compound, symmetry, theory, result
InAlN2, P3m1, PBEsol, density 5.458 g/cm³; mean distance to the nearest neighbour 1.954 Å; lattice constant a 3.307 Å; lattice constant c 5.454 Å; mean distance from the In site to its 4 nearest neighbours 2.117 Å
InAgAu2, P3m1, PBE, mean Fermi velocity 10.39 10⁵ m/s
double perovskite InNaRb2F6, -, PBEsol, Poisson's ratio (Hill average) 0.269; longitudinal speed of sound in a polycrystal 4.107 km/s; transverse speed of sound in a polycrystal 2.308 km/s; elastic Debye temperature 301.4 K
TiHf2C3, Immm, LDA, volume 11 Å³/atom